Simulation summary

crystal & case & functional & remark & O 1s chemical shift in binding energy, referenced to the average of all O sites in the defect-free film [eV] \\
\hline
amorphous indium-zinc oxide (1:1 In:Zn) & O atom (neighbours Zn at 2.06 Å (which has 4 O), Zn at 2.07 Å (5 O), In at 2.07 Å (5 O), In at 2.19 Å (5 O); 2.52 Å from the defect) at an O vacancy (charge +2; the missing O was bonded to 3 In and 1 Zn; nearest metals Zn at 2.1 Å, In at 2.4 Å, In at 2.6 Å, In at 2.7 Å and Zn at 2.8 Å) & LAK ΔSCF on r2SCAN geometries & not checked against measurements; a learned potential made the glass; without the cell's charged background, about 0.2 eV higher per unit of positive charge & 0.34 \\